Computed values

According to r2SCAN+rVV10 with HSE06 band edges, P41212 MgAs4(101) on P63mc ZnO(11-20), fit 2 has a valence band discontinuity ΔE_v (positive if higher in MgAs4) of 1.94 eV and a conduction band discontinuity ΔE_c (positive if higher in MgAs4) of 0.821 eV. At the r2SCAN+rVV10 with HSE06 band edges level, the rhombohedral GaF3(10-14)/cubic BaSe(100) interface shows a valence band discontinuity ΔE_v (positive if higher in GaF3) of -5.22 eV and a conduction band discontinuity ΔE_c (positive if higher in GaF3) of -0.127 eV.